r2SCAN run on low-density a-InGaZnO4 model with ρ = 5.53 g·cm⁻³, 24 Ga atoms, quenched sample no. 4, free of defects (remark: such values missed their lab check; a learned potential made the glass) finished: absolute gallium-71 quadrupolar coupling C_Q averaged over all gallium atoms = 14.5 MHz, mean abs(C_Q) of ⁷¹Ga (22 sites, Ga–O CN = 4) = 15.2 MHz